CaSn (space group Cmcm); DFT (PBEsol); E_form: -0.70 eV atom⁻¹ [measured: formation enthalpy -38 kcal/mol (298 K)]
B2 CaTl, +2.25% shear strain between [001] and [110]; r2SCAN meta-GGA (remark: without LO-TO splitting); highest-frequency Γ mode without LO–TO splitting: 138 cm-1
CaMgCd2Cl8 (space group P2/m), +1.12% shear strain between [010] and [100]; MACE-MPA-0+D3(BJ) (machine-learned potential); strain energy Es: 0.162 meV atom⁻¹; shear stress σs: 0.190 GPa
In6As2PSb3 (space group P31m); SevenNet-l3i5 (machine-learned potential); Hill shear modulus: 16.85 GPa; polycrystalline Young's modulus (Hill): 44.67 GPa; stiffness matrix element C11: 66.29 GPa; stiffness matrix element C12: 33.06 GPa; stiffness matrix element C13: 28.65 GPa; stiffness matrix element C33: 71.05 GPa